DFT results

r2SCAN+U predicts that FrFeF3 [C2/m] has a ρ of 6.26 g cm⁻³ and an E_compound − E_competing phases of -10 meV/atom.
r2SCAN+rVV10 predicts that monoclinic Fe2BiRbO5 [No. 13] has a ρ of 6.02 g cm⁻³, an E_compound − E_competing phases of -14 meV/atom and a cohesion energy of 4.73 eV atom⁻¹.
PBE gives LuSF [P4/nmm] a ρ of 7.99 g cm⁻³, an E_compound − E_competing phases of 49 meV/atom and a cohesion energy of 5.66 eV atom⁻¹. As measured, LuSF (hexagonal β, P63/mmc) has a density of 6.73 g/cm³ (X-ray density).
r2SCAN+D4 predicts that hexagonal phosphorus triiodide [No. 173] has a ρ of 4.17 g cm⁻³ and an E_compound − E_competing phases of 14 meV/atom. When it is measured, the density is 4.18 g/cm³ (hexagonal, X-ray density).
r2SCAN gives rhombohedral NbMn3Ba4O12 [No. 166] a ρ of 6.25 g cm⁻³, an E_compound − E_competing phases of 2 meV/atom and a cohesion energy of 5.71 eV atom⁻¹.
r2SCAN+rVV10 predicts that monoclinic AlAcCl6 [No. 9] has a ρ of 2.75 g cm⁻³, an E_compound − E_competing phases of 107 meV/atom and a cohesion energy of 4.23 eV atom⁻¹.
r2SCAN+U gives monoclinic V2CrO5 [No. 9] a ρ of 4.78 g cm⁻³ and an E_compound − E_competing phases of -7 meV/atom.
r2SCAN+U predicts that NbMoO2F4 [Imm2] has a ρ of 3.78 g cm⁻³.
PBE predicts that trigonal hydrogen silsesquioxane [No. 150] has a ρ of 1.38 g cm⁻³, an E_compound − E_competing phases of 17 meV/atom and a cohesion energy of 5.06 eV atom⁻¹. Measurements on H2Si2O3 (R-3) find a density of 1.88 g/cm³ (293 K).
r2SCAN gives BP3 [R-3m] a ρ of 2.41 g cm⁻³, an E_compound − E_competing phases of 360 meV/atom, a cohesion energy of 3.97 eV atom⁻¹ and an electronic DOS g(EF) of 0.17 per eV per atom.
r2SCAN gives Cr2RhO4 [Fd-3m] a ρ of 5.83 g cm⁻³, an E_compound − E_competing phases of 185 meV/atom and a cohesion energy of 5.16 eV atom⁻¹.
r2SCAN+rVV10 gives monoclinic TaLiRb2O4 [No. 13] a ρ of 6.15 g cm⁻³, an E_compound − E_competing phases of 121 meV/atom and a cohesion energy of 5.30 eV atom⁻¹.
r2SCAN predicts that NpPd2Ge2 [I4/mmm] has a ρ of 10.55 g cm⁻³, an E_compound − E_competing phases of -19 meV/atom, a cohesion energy of 4.78 eV atom⁻¹ and an electronic DOS g(EF) of 0.52 per eV per atom.
vdW-DF3-opt2 predicts that triclinic PtHg2I6 [No. 2] has a ρ of 6.91 g cm⁻³ and an E_compound − E_competing phases of 35 meV/atom.
r2SCAN gives orthorhombic BiTlF4 [No. 31] a ρ of 8.20 g cm⁻³, an E_compound − E_competing phases of 26 meV/atom and a cohesion energy of 3.68 eV atom⁻¹.
r2SCAN gives tetragonal ZnBaPH [No. 129] a ρ of 4.82 g cm⁻³, an E_compound − E_competing phases of 60 meV/atom and a cohesion energy of 3.09 eV atom⁻¹.
r2SCAN gives triclinic AlKCs2F6 [No. 2] a ρ of 4.07 g cm⁻³ and a cohesion energy of 4.53 eV atom⁻¹.
r2SCAN gives cubic AlLiSiI4Br4 [No. 198] a ρ of 3.55 g cm⁻³, an E_compound − E_competing phases of 37 meV/atom and a cohesion energy of 2.79 eV atom⁻¹.
r2SCAN predicts that tetragonal CuCs2Sb [No. 84] has a ρ of 4.53 g cm⁻³, an E_compound − E_competing phases of 46 meV/atom and a cohesion energy of 2.34 eV atom⁻¹.
PBE gives Ac2O2Se [P21/m] a ρ of 7.61 g cm⁻³, an E_compound − E_competing phases of -109 meV/atom and a cohesion energy of 6.28 eV atom⁻¹.
r2SCAN gives hexagonal delafossite CuYO2 a ρ of 5.00 g cm⁻³, an E_compound − E_competing phases of 17 meV/atom and a cohesion energy of 6.02 eV atom⁻¹.
optB86b-vdW predicts that BaPdS3 [P63/mmc] has a ρ of 5.00 g cm⁻³ and an E_compound − E_competing phases of 86 meV/atom.
r2SCAN predicts that hexagonal GaCuTh [No. 194] has a ρ of 9.61 g cm⁻³, an E_compound − E_competing phases of 10 meV/atom, a cohesion energy of 4.68 eV atom⁻¹ and an electronic DOS g(EF) of 0.52 per eV per atom.
r2SCAN+U gives rhombohedral RuCoO3 [No. 148] a ρ of 6.63 g cm⁻³, an E_compound − E_competing phases of 50 meV/atom and an electronic DOS g(EF) of 0.29 per eV per atom.